DFT results

r2SCAN meta-GGA predicts that Mo5N6 [P63/mcm] has a formation energy from the elements of -0.47 eV/atom. r2SCAN meta-GGA gives the nickel tantalum sulfide Ni$_2$Ta$_9$S$_6$ [P-62m, #189] a formation energy from the elements of -0.84 eV/atom. r²SCAN+rVV10 predicts that the thorium rhodium boride ThRh$_3$B [Pm-3m, #221] has a formation energy from the elements of -0.92 eV/atom. r2SCAN meta-GGA gives the nickel gallium germanide Ni$_3$Ga$_4$Ge$_3$ [Im-3m, #229] a formation energy from the elements of -0.10 eV/atom. DFT-LDA gives the samarium technetium iridium phosphide SmTcIrP$_2$ [P4/nmm, #129] a formation energy from the elements of -1.03 eV/atom. DFT (PBEsol) gives intermetallic NaSrMgAg [P4/nmm, #129] a formation energy from the elements of -0.16 eV/atom. r2SCAN meta-GGA gives intermetallic HoThAl$_6$ [P-6m2, #187] a formation energy from the elements of -0.44 eV/atom. r2SCAN meta-GGA predicts that the magnesium nickel antimonide MgNiSb [Pnma, #62] has a formation energy from the elements of -0.33 eV/atom.